Simulation summary

The (10-2) surface of Sc5O (C2/c) was studied in DFT-r2SCAN, where its surface energy per unit area equals 1.27 J/m^2.